First-principles data

With r2SCAN meta-GGA, we obtain for Ti6ZnGe (space group Pm-3) a density of 5.53 g/cm³, a decomposition energy ΔEd (compound minus competing phases) of 37 meV/atom, a cohesive energy (E_coh) of 4.46 eV per atom and a Fermi-level density of states of 0.91 per eV per atom.

With r2SCAN meta-GGA, we obtain for trigonal sodium hexafluorophosphate (NaPF₆) (space group No. 163) a density of 2.80 g/cm³, a decomposition energy ΔEd (compound minus competing phases) of -124 meV/atom and a cohesive energy (E_coh) of 4.17 eV per atom. Measurements on NaPF6 (Fm-3m) find a density of 2.369 g/cm³ (298 K).

Calculations on LuCuTeSe (space group P3m1) with r2SCAN meta-GGA yield a density of 7.38 g/cm³, a decomposition energy ΔEd (compound minus competing phases) of 58 meV/atom and a cohesive energy (E_coh) of 4.42 eV per atom.

Calculations on rhombohedral RbScSiO₄ (space group No. 148) with r2SCAN meta-GGA yield a density of 3.35 g/cm³, a decomposition energy ΔEd (compound minus competing phases) of 54 meV/atom and a cohesive energy (E_coh) of 6.05 eV per atom.

Calculations on monoclinic Na₂MnSnS₄ (space group No. 10) with GGA-PBE yield a density of 3.51 g/cm³, a decomposition energy ΔEd (compound minus competing phases) of 30 meV/atom, a cohesive energy (E_coh) of 3.45 eV per atom and a Fermi-level density of states of 0.27 per eV per atom.

Calculations on monoclinic Rb₂SbBrCl₄ (space group No. 5) with r²SCAN+rVV10 yield a density of 3.14 g/cm³, a decomposition energy ΔEd (compound minus competing phases) of 53 meV/atom and a cohesive energy (E_coh) of 3.00 eV per atom.

Calculations on tetragonal LaCd₄ (space group No. 139) with r2SCAN meta-GGA yield a density of 7.92 g/cm³, a cohesive energy (E_coh) of 1.94 eV per atom and a Fermi-level density of states of 0.31 per eV per atom.

Calculations on monoclinic Li₃AgC₄ (space group No. 12) with r2SCAN meta-GGA yield a density of 2.61 g/cm³, a decomposition energy ΔEd (compound minus competing phases) of 277 meV/atom and a cohesive energy (E_coh) of 4.57 eV per atom.

With r²SCAN+D4, we obtain for C2H4N3S2Br (space group P-1) a density of 2.13 g/cm³ and a decomposition energy ΔEd (compound minus competing phases) of 114 meV/atom.

With r²SCAN+U, we obtain for tetragonal LiMn₃O₄ (space group No. 121) a density of 4.29 g/cm³ and a decomposition energy ΔEd (compound minus competing phases) of 123 meV/atom.

With r2SCAN meta-GGA, we obtain for tetragonal K₂LiCuS₂ (space group No. 115) a density of 2.85 g/cm³, a decomposition energy ΔEd (compound minus competing phases) of 52 meV/atom and a cohesive energy (E_coh) of 3.28 eV per atom.

Calculations on TlPS3 (space group Immm) with r²SCAN+rVV10 yield a density of 4.54 g/cm³, a decomposition energy ΔEd (compound minus competing phases) of -47 meV/atom and a cohesive energy (E_coh) of 3.44 eV per atom.

Calculations on tetragonal Pb₂XeI₂F₂ (space group No. 139) with r²SCAN+rVV10 yield a density of 6.47 g/cm³, a decomposition energy ΔEd (compound minus competing phases) of 6 meV/atom and a cohesive energy (E_coh) of 3.02 eV per atom.

With r2SCAN meta-GGA, we obtain for CsIr2As2 (space group I4/mmm) a density of 9.19 g/cm³, a cohesive energy (E_coh) of 4.70 eV per atom and a Fermi-level density of states of 0.25 per eV per atom.

With GGA-PBE, we obtain for orthorhombic Sr₅CaSn₃ (space group No. 44) a density of 3.66 g/cm³, a decomposition energy ΔEd (compound minus competing phases) of 53 meV/atom and a cohesive energy (E_coh) of 2.76 eV per atom.

Calculations on monoclinic Ir₄B₅ (space group No. 12) with GGA-PBE yield a density of 14.37 g/cm³, a decomposition energy ΔEd (compound minus competing phases) of 50 meV/atom, a cohesive energy (E_coh) of 6.87 eV per atom and a Fermi-level density of states of 0.23 per eV per atom.

With r2SCAN meta-GGA, we obtain for hexagonal TaV₄P₅ (space group No. 187) a density of 6.48 g/cm³, a decomposition energy ΔEd (compound minus competing phases) of 42 meV/atom, a cohesive energy (E_coh) of 5.25 eV per atom and a Fermi-level density of states of 0.44 per eV per atom.

Calculations on α-NaVO₂ with GGA-PBE yield a density of 4.21 g/cm³, a decomposition energy ΔEd (compound minus competing phases) of 49 meV/atom, a cohesive energy (E_coh) of 5.24 eV per atom and a Fermi-level density of states of 0.32 per eV per atom.

Calculations on monoclinic MgNiMn₂F₈ (space group No. 3) with GGA-PBE yield a density of 3.89 g/cm³, a decomposition energy ΔEd (compound minus competing phases) of 46 meV/atom and a cohesive energy (E_coh) of 4.41 eV per atom.

Calculations on tetragonal KBa₂FeSe₄ (space group No. 121) with r2SCAN meta-GGA yield a density of 4.71 g/cm³, a decomposition energy ΔEd (compound minus competing phases) of 139 meV/atom and a cohesive energy (E_coh) of 3.98 eV per atom.

Calculations on monoclinic NaCaLaSb₂ (space group No. 11) with r2SCAN meta-GGA yield a density of 4.33 g/cm³ and a cohesive energy (E_coh) of 3.56 eV per atom.

With r2SCAN meta-GGA, we obtain for orthorhombic BaBe₂(BO₃)₂ (space group No. 70) a density of 3.78 g/cm³, a decomposition energy ΔEd (compound minus competing phases) of -12 meV/atom and a cohesive energy (E_coh) of 6.50 eV per atom.

With r2SCAN meta-GGA, we obtain for trigonal lithium zirconium nitride (Li₂ZrN₂) (space group No. 164) a density of 4.37 g/cm³.

Calculations on rhombohedral GeAsF₇ (space group No. 160) with rev-vdW-DF2 yield a density of 2.81 g/cm³.